Calculated properties

1. SiOCH model surface of methylated a-SiO2 (2.8 Si-CH3/nm², 1.4 OH/nm²), reaction O-H* + SiMe2(nOct)(NMe2) → O-SiMe2(nOct)* + HNMe2 (SiMe2(nOct)(NMe2) = (dimethylamino)dimethyl(octyl)silane), in-plane cell area 2.90 nm², pressure of the gas 10 Pa: transition-state theory on r2SCAN+rVV10 (remark: this method missed its lab check on sticking probabilities; one patch of a glass that a learned potential made; the slab may have a lower form) Arrhenius activation energy for reaction from the adsorbed state (250 °C) 0.73 eV, log10 of the pre-exponential factor for the reaction from the adsorbed state in s⁻¹ at 250 °C 11.7, log k (base 10, k in s⁻¹) for the surface reaction from the adsorbed state at 250 °C 4.7, log10 of the rate constant of the reverse reaction in s⁻¹ at 250 °C -0.9, decadic logarithm of the reaction probability per incident molecule at 250 °C -6.4